Calculated properties

| crystal | symmetry | case | method | surface energy per unit area [J m-2] |
|---|---|---|---|---|
| TiMoN₂ | P4/mmm, No. 123 | (110) surface | r2SCAN | 1.13 |
| gamma-lithium iodate | - | (110) surface | r2SCAN | 0.41 |
| V-phase Ti₄Ni₄Si₇ | - | (301) surface, no spin | r2SCAN | 1.99 |
| Ti₂Ni | I4/mmm, No. 139 | (102) surface, no spin | r2SCAN | 2.20 |
| K₂AuP | Cmcm, No. 63 | (110) surface | r2SCAN+rVV10 | 0.46 |
| ordered InSb₀.₅As₀.₅ | P4̄m2, No. 115 | (112) surface | r2SCAN+rVV10 | 0.58 |
| LiMnFeO₄ | Imma, No. 74 | (121) surface | r2SCAN+U | 1.30 |
| selenium(II) iodide | P4₂/mnm, No. 136 | (100) surface | r2SCAN+rVV10 | 0.12 |
| TmPt2B | P6222 | (11-21) surface | r2SCAN | 1.82 |
| Fe₂NiB | Pnma, No. 62 | (031) surface | r2SCAN | 2.49 |
| Ti10Al3Sb3 | P-62m | (10-10) surface | r2SCAN | 1.71 |
| TaMo7 | Immm | (011) surface | r2SCAN | 3.30 |